{"formula": "gas-phase ion-pair process e⁻ + Sn(SH)2 → Sn(SH)⁺ + SH⁻ + e⁻", "xc": "B2GP-PLYP-D3(BJ)//ωB97X-D3(BJ)", "remark": "not checked against measurements", "thermodynamic energy threshold E_thr at 0 K [eV]": 7.91}